First-principles data

compound & space group & system & theory & remark & substitution energy E$_{sub}$ [eV] \\
\hline
As4 Ga3 In2 P1 & No. 8 & Al$_\text{In}$ (next to 3 As and 1 P), 1 out of 6 & rSCAN & doubtful: it includes the strain energy of another functional's geometry & -0.62 \\
La1 Ni1 Sb1 & No. 194 & Pb$_\text{Sb}$, 1 out of 8 & mBEEF & doubtful: it includes the strain energy of another functional's geometry & 1.45 \\
alpha-TiAu & - & Rh$_\text{Au}$, 1 out of 16 & r2SCAN & - & -0.15 \\
Hf1 La2 O6 Sr1 & No. 146 & N$_\text{O}$ (next to 1 Hf, 2 La and 1 Sr), 1 out of 18 & PBEsol & - & 5.51 \\
Ge3 Ti5 & No. 193 & Cd$_\text{Ge}$, 1 out of 12 & r2SCAN & - & 2.63 \\
Au1 Rh3 Y2 & No. 166 & In$_\text{Au}$, 1 out of 4 & PBEsol & - & 0.16 \\
fcc Fe & - & Zn$_\text{Fe}$, 1 out of 27 & optB88-vdW & doubtful: it includes the strain energy of another functional's geometry & -0.39 \\
In1 Nb3 Ru4 & No. 166 & Sc$_\text{Nb}$ (8-fold site), 1 out of 12 & r2SCAN & - & -1.61 \\